Simulation summary

Compound	System	Method	Remark	gas permeation barrier, taken as the maximum insertion energy along the easiest path through the glass with respect to the free gas [eV]	Diffusion energy barrier ΔE_diff (top of the easiest pathway through the glass, with the lowest-energy site as zero) [eV]
amorphous Y2Si2O7	one Kr atom, at one cell's bottleneck, in a ring of 2 Y, 5 Si and 7 O atoms, centred 1.41 Å from the nearest atom of the undisturbed glass, closest contact Kr to O 2.57 Å	PBE0-D3(BJ) on r2SCAN+rVV10 geometries	not checked against measurements; a learned potential made the glass; bonds of the glass change; a lower path may be missing	3.97	3.12